DFT results

IrO$_2$ in P4$_2$/mnm, No. 136, under biaxial strain of +2.4% in the (001) plane, other dimensions fixed | LDA | DOS within ~0.2 eV of E$_F$: 0.515 states/eV per atom
NiAgCu$_2$ in I4/mmm, No. 139 | PBE (remark: doubtful) | DOS within ~0.2 eV of E$_F$: 0.460 states/eV per atom
B2 AgCd, uniaxial [111] strain of +2.4%, laterally clamped | MS2 | DOS within ~0.2 eV of E$_F$: 0.254 states/eV per atom | mean Fermi velocity ⟨v$_F$⟩: 15.24 10⁵ m/s
ε-TiH2 in I4/mmm, +2.25% shear strain between [001] and [110] | PBE | DOS within ~0.2 eV of E$_F$: 0.367 states/eV per atom | mean Fermi velocity ⟨v$_F$⟩: 2.517 10⁵ m/s
infinite-layer CaCuO$_2$, +2% (100) biaxial strain | PBE | DOS within ~0.2 eV of E$_F$: 0.177 states/eV per atom | mean Fermi velocity ⟨v$_F$⟩: 6.675 10⁵ m/s | energy difference ΔE with respect to the unstrained lattice: 6.178 meV/atom | average in-plane normal stress (+ tensile, − compressive): 3.855 GPa
Zr$_3$Si in Pm-3m, No. 221, at the lattice parameters of Zr$_3$Al | PBEsol | DOS within ~0.2 eV of E$_F$: 1.045 states/eV per atom | mean Fermi velocity ⟨v$_F$⟩: 3.385 10⁵ m/s | Drude plasma energy ħω_p averaged over directions: 4.609 eV | ρ$_{0λ}$ averaged over transport directions: 9.954 10⁻¹⁶ Ω m²
LaNi2P2 in I4/mmm | LDA | DOS within ~0.2 eV of E$_F$: 0.352 states/eV per atom
TaP in P6$_3$/mmc, No. 194 | r2SCAN+SOC | DOS within ~0.2 eV of E$_F$: 0.585 states/eV per atom
B2 AuZn in Pm-3m, No. 221, -0.8% (001) biaxial strain | PBE+SOC | DOS within ~0.2 eV of E$_F$: 0.231 states/eV per atom | mean Fermi velocity ⟨v$_F$⟩: 14.60 10⁵ m/s
D022 TiAl$_3$ | PBEsol | DOS within ~0.2 eV of E$_F$: 0.436 states/eV per atom | mean Fermi velocity ⟨v$_F$⟩: 4.599 10⁵ m/s | Drude plasma energy ħω_p averaged over directions: 4.230 eV | ħω_p,ab: 4.375 eV | c-axis Drude plasma frequency: 3.922 eV | ρ$_{0λ}$ averaged over transport directions: 14.44 10⁻¹⁶ Ω m²
RuMo in R-3m | r2SCAN | DOS within ~0.2 eV of E$_F$: 0.969 states/eV per atom | mean Fermi velocity ⟨v$_F$⟩: 5.882 10⁵ m/s | Drude plasma energy ħω_p averaged over directions: 8.761 eV | ħω_p,ab: 9.323 eV | c-axis Drude plasma frequency: 7.513 eV | ρ$_{0λ}$ averaged over transport directions: 4.704 10⁻¹⁶ Ω m²
IrCu in P-6m2 | r2SCAN | DOS within ~0.2 eV of E$_F$: 1.134 states/eV per atom | mean Fermi velocity ⟨v$_F$⟩: 3.093 10⁵ m/s | G$_{Hill}$: 93.70 GPa | isotropic Young's modulus in the Voigt–Reuss–Hill (VRH) scheme: 250.8 GPa | single-crystal elastic constant C11: 457.2 GPa | single-crystal elastic constant C12: 213.4 GPa